Computed values

Compound	Symmetry	Theory	Remark	Highest zone-center phonon frequency [cm-1]
Cd1 Hg4 Se2 Te3	R3m, rhombohedral	r²SCAN	without LO-TO splitting	167